Simulation summary

formula, symmetry, case, measured, method, theoretical band gap [eV]
Mg₂GeSiO₆, Cc, (010) in-plane biaxial strain of -2.4%, -, HSE06@PBE, 5.34
GeZrO₄, P-4m2, -, -, DFT (LDA), 0.74
ordered Hf₀.₅Zr₀.₅O₂, P-4m2, at a pressure of 3 GPa, -, GW (G₀W₀@PBEsol), 6.02
Pd7Ge2Si2, P3m1, -, -, DFT-PBEsol, 0.00
MgInAlO₄ (magnesium indium aluminum oxide), R3m, -, -, r²SCAN0, 5.47
LiSnSb (lithium tin antimonide), Cmc2₁, -, -, DFT-PBE, 0.00
GeBi₃SbTe₇, P3m1, -, -, PBE0@PBE, 1.07
ordered W₀.₂₅Mo₀.₇₅Ru, P-6m2, -, -, DFT-PBE, 0.00
Hf₂ZrGeO₈, C2/m, -, -, DFT-PBE, 1.68
NaGdO₂ (sodium gadolinium oxide), I4₁/amd, (001) in-plane biaxial strain of +1%, -, r²SCAN0, 6.15
rutile HfO2, P42/mnm, at 3 GPa, "HfO2 (monoclinic, P21/c) at ambient pressure: band gap = 6.0 eV (approximate)", HSE06@PBE, 5.78
InAlPAs, Pmm2, strained +4.5% in shear between [100] and [001], -, rSCAN, 1.31